{"compound": "Ti2HfVN4", "space_group": "R3m", "system": "-1.5% biaxial strain in the (0001) plane", "method": "r²SCAN", "cell length a [Å]": 3.000, "cell parameter along the c axis [Å]": 29.75, "density [g/cm³]": 8.192, "average nearest-neighbor distance [Å]": 2.118, "distance from vanadium to the closest atom in its first coordination shell [Å]": 2.091, "distance from vanadium to the furthest atom in its first coordination sphere [Å]": 2.099}